Crystal	System	Method	Remark	Aluminum partial atomic charge (IAO scheme, ground state) [e]
amorphous Al2O3 on amorphous In3GaZn2O8	Al atom (bonded to 4 O at 1.75 to 1.91 Å and 1 F at 1.87 Å; bonded to the added F; 2.2 Å into the amorphous Al2O3 from the interface) at an O vacancy with added F (charge +1; 1.8 Å into the amorphous Al2O3 from the interface) in a stack	HSE06	one small model of the interface; includes a wider rearrangement of the stack	1.35
amorphous HfO2 film on amorphous Al2O3	Al atom (bonded to 1 H at 1.77 Å and 4 O at 1.81 to 1.87 Å; bonded to the added H; 5.3 Å into the amorphous Al2O3 from the other interface) at interstitial H (charge -1; 4.7 Å into the amorphous Al2O3 from the interface) in a stack	HSE06	one small model of the interface	1.25
Al2O3 film on the Al0.25Ga0.75N(0001) substrate	Al atom (bonded to 5 O at 1.81 to 1.98 Å and 1 F at 2.10 Å; bonded to the added F; 1.8 Å into the amorphous Al2O3 from the interface at the Ga face (0001) of Al0.25Ga0.75N) at an O vacancy with added F (charge +1; 0.8 Å into the amorphous Al2O3 from the interface at the Ga face (0001) of Al0.25Ga0.75N) in a stack	HSE06	one small model of the interface; the glass has partly ordered	1.32
amorphous Al2O3 film on amorphous SiO2	Al atom (bonded to 1 H at 1.68 Å and 4 O at 1.78 to 1.96 Å; bonded to the added H; 1.6 Å into the amorphous Al2O3 from the interface) at interstitial H (charge -1; 2.2 Å into the amorphous Al2O3 from the interface) in a stack	HSE06	one small model of the interface; includes a wider rearrangement of the stack	1.22
Al2O3 film on the As-terminated GaAs(001) substrate	Al atom (bonded to 4 O at 1.79 to 1.91 Å and 1 Cl at 2.32 Å; bonded to the added Cl; 2.1 Å into the amorphous Al2O3 from the interface) at an As dangling bond (backed by two Ga) with added Cl (charge 0; 0.5 Å into the GaAs from the interface) in a stack	HSE06	one small model of the interface; the passivant doesn't stay bonded at the defect; the defect has rebonded away from its first site	1.21